crystal, space group, system, theory, remark, result
bond scission step SiH3CH3* → SiH2CH3* + H* on the Ni/Si-terminated (111) facet of NiSi at an initial coverage of 6.9 Cl* per nm², -, supercell area of 1.16 nm², r2SCAN+rVV10//rev-vdW-DF2, the same calculation in rev-vdW-DF2 missed its lab check on clean surfaces' barriers; the saddle has no imaginary mode on a rigid slab; the surface itself rearranges; any barrier to entering the layer is left out, transition-state energy relative to the gas-phase reactant -0.39 eV
V2AlC, #194, Os diffusing interstitially, PBEsol on r2SCAN geometries, not checked against measurements, activation energy for migration within the (001) plane 0.63 eV; upper bound on the migration barrier for three-dimensional diffusion 5.92 eV; highest saddle-point energy along the Os diffusion path relative to bulk Os 4.16 eV
MgAl2O4 (amorphous), -, "one He atom, most stable site in a single supercell, center 2.47 Å from the nearest unperturbed host atom, shortest guest–host distance d(He–Al) = 2.49 Å, static", r2SCAN+rVV10, a learned potential made the glass, QTAIM charge of He -0.04 e; largest shift in position of a host atom 0.05 Å; energy cost of deforming the glass 0.01 eV
interstitial In in a-SiOₓ with stoichiometry parameter x = 1.75, -, "charge state 0, averaged over the lowest-energy site in each cell", DFT-r2SCAN, the glass is a bond-switching model, total spin magnetic moment 1 Bohr magnetons
alpha-Al2O3, R-3c, "Mg on Al's site next to N on O's site, charge 0, spin 1, about C1 symmetry, nucleus: O with 4 Al at 1.86 to 1.99 Å, 2.58 Å from the atom with the most spin", PBEsol on HSE06 geometries, -, Fermi contact hyperfine coupling a_iso of ¹⁷O -4.82 MHz; uniaxial hyperfine constant b of the oxygen-17 nucleus (A∥ = a + 2b) -6.21 MHz; ¹⁷O NQCC 1.60 MHz; N↑ − N↓ in the atom's Voronoi cell 0.071 electrons
adsorbed Sn atom (Sn_ad) on free-standing monolayer 1T-PtSe2, -, -, r2SCAN+rVV10, such values missed their lab check, ε(2+/+) − Ev -0.14 eV; Ec − ε(2+/+) 1.71 eV; (+2/+1) charge transition level relative to the vacuum level -6.09 eV; ε(+/0) − Ev 0.46 eV; Ec − ε(+/0) 1.11 eV; (+1/0) charge transition level relative to the vacuum level -5.49 eV
clean (10-10)-oriented β-Si3N4 surface, -, "etch step ClF3(g) → ClF2 (on 2 N) + F (on 1 Si), with the surface's N-Si and N-Si parted (ClF3 breaking its Cl-F bond), cell area 1.32 nm²", r2SCAN+rVV10, not checked against measurements; no saddle was found, energy barrier measured from the path's initial state 0.00 eV
α-cristobalite SiO2(101) slab bearing 4.9 single silanols (≡Si-OH) per square nanometer of surface, -, "band of the rock of CH3 bonded to N (mixed with the antisymmetric N-C stretch of CH3 bonded to N; the lower in wavenumber of 2 such; 9 modes per cell) at the reacting site after the step Hf-O-H* + Zr(NMe2)4 → Hf-O-Zr(NMe2)3* + HNMe2 (earlier: HfCl4 binds at O-H and loses Cl as HCl, then H2O replaces the grafted group's Cl with OH, releasing HCl (three times)), 1.6 nm² surface cell", r2SCAN+rVV10, not checked against measurements; the product may have lower forms, absolute IR intensity A per cell (E-field perpendicular to the surface) 17 km/mol
gaseous SeCl(OiPr), -, name: chloro(isopropoxo)selenium, G0W0@ωB97X-D3(BJ)//ωB97X-D3(BJ), not checked against measurements, "IE of occupied level 13, numbered from the top with degenerate levels merged 21.5 eV; IE of occupied level 14, numbered from the top with degenerate levels merged 22.9 eV; IE of occupied level 15, numbered from the top with degenerate levels merged 25.0 eV; IE of occupied level 16, numbered from the top with degenerate levels merged 25.9 eV; IE of occupied level 17, numbered from the top with degenerate levels merged 31.7 eV"
interstitial hydrogen close to the interface between Al2O3 and Al0.25Ga0.75N(0001), -, "4.6 Å from interface 2 into the amorphous Al2O3 layer, N-polar Al0.25Ga0.75N(000-1) in contact with a-Al2O3, +1 charge state bonded to 1 O, -1 charge state bonded to 1 Al", HISS, one site in one model; a metastable level in HSE06; the same calculation in HSE06 missed its lab check, energy of the 0/-1 transition level relative to the valence-band edge of Al0.25Ga0.75N 1.86 eV
"HfO2(001) (monoclinic, clean surface)", -, "Si atom (bonded to 3 H and N, and to O and Hf of the surface) of intact adsorbed trisilylamine, coverage = 0.95/nm2", r2SCAN ΔSCF on r2SCAN+rVV10 geometries, "its lab check passed, but had no case like this; the surface is metastable, as it has a lower form; at best metastable, as a reacted form is lower; a bond of the surface opens", "Si 2p3/2 binding energy (referenced to the vacuum level of the adsorbate-free surface, calibrated to one measured line) 107.28 eV"
rhombohedral Bi2Te3, #166, "substitutional B on the Te site, at the 6c lattice site, which has 3 bismuth and 2 tellurium atoms as neighbours (mean distance 3.36 Å)", r2SCAN+rVV10 with HSE06 band edges, a further charge may be stable; this method missed its lab check, max. stable charge state q 5 e